{"formula": "ScTi4S8", "sg": "R-3m", "xc": "a learned potential, Reuss's bound at 300 K, on a structure that the potential relaxed and DFT didn't", "Reuss bulk modulus at 300 K from a machine-learning interatomic potential [GPa]": 65.5}
{"formula": "NdVO3", "sg": "P21/m", "xc": "a learned potential, Reuss's bound at 300 K, on a structure that the potential relaxed and DFT didn't", "Reuss bulk modulus at 300 K from a machine-learning interatomic potential [GPa]": 187.3}
{"formula": "CrGeO₄", "sg": "I4₁md, tetragonal", "xc": "a learned potential, Reuss's bound at 300 K, on a structure that the potential relaxed and DFT didn't", "Reuss bulk modulus at 300 K from a machine-learning interatomic potential [GPa]": 255.7}
{"formula": "NaZr4Se8", "sg": "R-3m", "xc": "a learned potential, Reuss's bound at 300 K, on a structure that the potential relaxed and DFT didn't", "Reuss bulk modulus at 300 K from a machine-learning interatomic potential [GPa]": 17.8}
{"formula": "AlZr₄N₂", "sg": "Cmcm, orthorhombic", "xc": "a learned potential, Reuss's bound at 300 K, on a structure that the potential relaxed and DFT didn't", "Reuss bulk modulus at 300 K from a machine-learning interatomic potential [GPa]": 167.1}